Computed values

compound	system	functional	remark	log10(r_net / s⁻¹) per site at 250 °C, competing reactions neglected	log10(r_net / s⁻¹) per site at 350 °C, competing reactions neglected
amorphous HfO2 with 6.7×10¹⁴ OH/cm²	reaction Hf(NEtMe)4 → HfC12H32N4(H)* (in which the surface's O-H bond parts, with what it took from the surface in brackets; Hf(NEtMe)4 = tetrakis(ethylmethylamido)hafnium) at a full inhibitor layer of trimethoxy(propyl)silane (bound by Si(nPr)(OMe)3 + H* → SiC5H13O2* + CH4O; 2.5 per nm²), surface cell area 1.19 nm², p = 10 Pa	transition-state theory on ωB97M-V//r2SCAN+rVV10	not checked against measurements; an unconfirmed saddle; one patch of a glass that a learned potential made; other bonds change too; the product can fall back, so it assumes a further step that takes 1 s; with estimated vibrations	-19.3	-19.1